First-principles data

Compound & Space group & Theory & Result \\
\hline
Bi2NiMnO6 & I4/m & GGA-PBE & calculated density 8.98 g/cc; energy relative to competing phases 94 meV atom⁻¹; cohesive energy per atom 4.42 eV per atom \\
BiIrK & P2_13, no. 198 & r2SCAN meta-GGA & calculated density 7.69 g/cc; cohesive energy per atom 3.28 eV per atom; Fermi-level density of states 0.59 per eV per atom \\
BiSbTe3 & R3m, no. 160 & rev-vdW-DF2 & calculated density 6.93 g/cc; energy relative to competing phases 7 meV atom⁻¹ \\
AuITe2 & Pmma, no. 51 & r2SCAN+D4 & calculated density 7.69 g/cc; energy relative to competing phases 5 meV atom⁻¹; Fermi-level density of states 0.08 per eV per atom \\
BrCoSe & Pmmn, no. 59 & r2SCAN+rVV10 & calculated density 5.76 g/cc; energy relative to competing phases 96 meV atom⁻¹; cohesive energy per atom 3.46 eV per atom; Fermi-level density of states 0.18 per eV per atom \\
AuRbS2 & P4/mbm, no. 127 & r2SCAN+rVV10 & calculated density 5.56 g/cc; energy relative to competing phases -30 meV atom⁻¹; cohesive energy per atom 3.40 eV per atom \\
MgCuAs & P-62m & r2SCAN meta-GGA & calculated density 5.60 g/cc; energy relative to competing phases 30 meV atom⁻¹; cohesive energy per atom 3.24 eV per atom; Fermi-level density of states 0.02 per eV per atom \\
Ir2P2Sm & C2, no. 5 & r2SCAN meta-GGA & calculated density 11.00 g/cc; Fermi-level density of states 0.271 per eV per atom \\